Q: What does HSE06 give for Ge2Bi3SbTe8 (Cm) (remark: doubtful: it includes the strain energy of another functional's geometry)?
A: The alloy formation enthalpy from the R3m parent compounds GeSb₂Te₄ and GeBi₂Te₄ is 0.219 meV per atom.